an O vacancy in amorphous In-Ga-Zn oxide (In:Ga:Zn = 2:1:2) (161-atom sample no. 3) was studied in r2SCAN + transition-state theory (remark: a learned potential made the glass; not checked against measurements), where its log10 of the defect diffusion coefficient in cm²/s for charge state +2 at 100 °C equals -19.9, its log10 of the defect diffusion coefficient in cm²/s for charge state +2 at 200 °C equals -16.2, its log10 of the defect diffusion coefficient in cm²/s for charge state +2 at 300 °C equals -13.7 and its log10 of the defect diffusion coefficient in cm²/s for charge state +2 at 400 °C equals -12.1.
the gas-phase dissociative ionization e⁻ + Ti(NMe2)2(OH)2 → Ti(NMe2)2(OH)⁺ + OH + 2 e⁻ was studied in B2GP-PLYP-D3(BJ)//ωB97X-D3(BJ) (remark: not checked against measurements), where its thermochemical threshold at 0 K equals 10.72 eV.
Within optB88-vdW//r2SCAN+rVV10, the reaction [C5H9N2]* + RuO4 → [C5H9N2]O2RuO2* at a full inhibitor layer of 1,3-dimethylimidazol-2-ylidene (bound by IMe + H* → C5H9N2*; 0.7 per nm²) on amorphous SiO2 with a methylated surface, used as a model of SiOCH, having 2.8 Si-CH3 and 1.4 OH per square nanometer (in-plane cell area 1.45 nm²) (remark: not checked against measurements; a product has no bond to the surface, and might desorb; one patch of a glass that a learned potential made; the slab may have a lower form) is found to have an energy change of reaction from isolated reactants to adsorbed products of -0.80 eV.
Within GGA-PBEsol, rutile-phase TiO2 (fully relaxed, space group I212121) (remark: not checked against measurements; its symmetry isn't settled) is found to have a lowest optical phonon frequency ω(Γ) for the 24-atom cell with no LO-TO correction of 13 cm^-1 and a frequency of the hardest optical Γ mode in the 24-atom cell with no LO-TO correction of 795 cm^-1.
a T-phase (P42/nmc) HfO2 (112) film with 8 layers of metal ions and vacuum on both sides (indexing cell: 3.6 × 3.6 × 5.2 Å, supercell: 2×1, surfaces: bare) was studied in r2SCAN+rVV10 (remark: this method missed its lab check; it may have no barrier to the lower form; only metastable), where its surface relaxation of the metal-layer spacing d_1,2 compared with the bulk crystal (first layer outermost, mean of both surfaces) equals -15.8 %, its surface relaxation of the metal-layer spacing d_2,3 compared with the bulk crystal (first layer outermost, mean of both surfaces) equals 8.4 %, its surface relaxation of the metal-layer spacing d_3,4 compared with the bulk crystal (first layer outermost, mean of both surfaces) equals -1.2 % and its surface relaxation of the metal-layer spacing d_4,5 compared with the bulk crystal (first layer outermost, mean of both surfaces) equals -0.5 %.
CH3C(CH)C(CH2)CH3 adsorbed on Ru(0001) was studied in r2SCAN+rVV10//rev-vdW-DF2 (remark: the same calculation in rev-vdW-DF2 missed its lab check), where its energy of formation from CH4(g) and H2(g) equals 3.82 eV.
Within RPBE, vacancy-trapped fluorine in Co (space group Fm-3m) (ferromagnetic host, fluorine adjacent to 9 cobalt atoms, counting the energy to form the vacancy, supplied by HF giving off H2) (remark: not checked against measurements) is found to have a solution energy E_sol excluding zero-point energy of 3.48 eV and a ZPE-corrected solution energy of 3.40 eV.
A surface Cu atom (bonded to 9 Cu, and to B and Cl of the adsorbate; 0.1 Å above the adsorbate-free surface's top heavy atom; one of 3 alike) beside intact adsorbed BCl3 on clean Cu(111) surface (coverage 1.14 × 10¹⁴ cm⁻²) was studied in r2SCAN on r2SCAN+rVV10 geometries, where its ground-state Bader charge of Cu equals 0.11 e and its Bader charge of Cu with the core hole (hole charge included) equals 0.62 e.
An In atom (bonded to 6 O at 2.12 to 2.25 Å) in amorphous 4:2:3 indium-gallium-zinc oxide (melt-quench model no. 1, without defects) was studied in r2SCAN with semicore states (remark: such values missed their lab check, which had only other elements; a learned potential made the glass), where its indium-115 quadrupolar coupling C_Q equals 185 MHz.
Within r²SCAN, a Ga atom (bonded to 5 O and 1 H; to 4 O without the defect; 1.87 Å from the defect) at interstitial H (charge -1; as H on metal; nearest metals Zn at 1.6 Å, Ga at 1.9 Å, Zn at 2.3 Å, Ga at 2.8 Å and Ga at 3.0 Å) in amorphous 2:3:1 indium-gallium-zinc oxide (remark: not checked against measurements; a learned potential made the glass; usually not the lowest form at this charge; without the cell's charged background, about 0.2 eV higher per unit of positive charge; with the core hole its sign may differ) is found to have a Ga 1s binding energy shift in the initial-state approximation, relative to the Ga mean in the pristine film of 0.21 eV and a defect-induced initial-state shift in the Ga 1s binding energy of the same atom of -0.14 eV.
fcc Ba (r2SCAN-relaxed structure) was studied in r2SCAN+SOC + Boltzmann transport with a constant mean free path (remark: not checked against measurements; the lattice has imaginary phonons at 295 K in one or more functionals), where its transverse ordinary magnetoresistance Δρ/ρ_0 (three-axis mean, B × mean free path = 100 T·nm) equals 3.7 %, its transverse ordinary magnetoresistance Δρ/ρ_0 (three-axis mean, B × mean free path = 1000 T·nm) equals 140 %, its relative resistivity change from orbital motion in a longitudinal magnetic field, averaged over three axes at Bℓ = 100 T nm equals 3.6 % and its relative resistivity change from orbital motion in a longitudinal magnetic field, averaged over three axes at Bℓ = 1000 T nm equals 87 %.
Within HSE06-D3(BJ) on r2SCAN+rVV10 geometries, a bilayer of WSSe (S-W-Se from the bottom) on WSe2 sliding from AbA BaB to AbA CbC stacking (stacking listed bottom to top, anions in uppercase, layers strained to a common in-plane lattice constant) (remark: not checked against measurements) is found to have an electrostatic potential step change (top − bottom, in vacuum) of -9.6 mV and a half the magnitude of the change in 2D out-of-plane polarization on switching of 0.043 pC/m.
Within r2SCAN on r2SCAN+rVV10 geometries, a surface Zn atom (bonded to 3 O, and to N of the adsorbate; 1.5 Å below the adsorbate-free surface's top heavy atom) beside intact adsorbed trisilylamine on bare, unpassivated amorphous InGaZnO4 (coverage 0.86 × 10¹⁴ cm⁻²) (remark: one small patch, and a learned potential made the glass; at best metastable, as a reacted form is lower) is found to have a ground-state Bader charge of Zn of 1.26 e and a Bader charge of Zn with the core hole (hole charge included) of 1.84 e.
Within r2SCAN with HSE06 band edges, a Si interstitial defect in monoclinic Ga2O3 (optimal growth conditions for doping, Si at -2.33 eV on a chemical-potential scale where the pure element is 0) (remark: a lower state may be missing; not checked against measurements) is found to have a ΔE_f(q = +2) with the Fermi energy at the VBM of -1.35 eV.
Y on Hf's site next to interstitial H in HfSiO4 (space group I41/amd) (charge 0, C1 symmetry, local vibrational mode: the 2nd highest of 4, a bend or wag of H across its bond to O) was studied in r²SCAN, where its harm. freq. equals 1190 cm^-1.
Within r2SCAN+rVV10, a free-standing (112) film of 8 cation layers cut from tetragonal (P42/nmc) Hf0.5Zr0.5O2 (indexed on a 3.6 × 3.6 × 5.2 Å cell, Hf and Zr in alternate planes, with 2 H2O taken up on each face per 37 Å² cell) (remark: the same calculation in HSE06 missed its lab check; it may have no barrier to the lower form; sensitive to the arrangement of H; only metastable; the k-mesh can miss a band edge) is found to have an average bulk-referenced IP of the two surfaces of 7.13 eV.